compound  space group  case  theory  remark  total magnetic moment per cell [Bohr magnetons]  maximum local spin moment [Bohr magnetons]
Zn2Cd3Mg3Se8  P-4, #81  neutral vacancy on the Mg sublattice (VMg) (site 2 of 2), 32-atom host supercell  r²SCAN  doubtful: the moment doesn't fit the electron count, so bands are partly filled on this k-mesh  1.884  0.281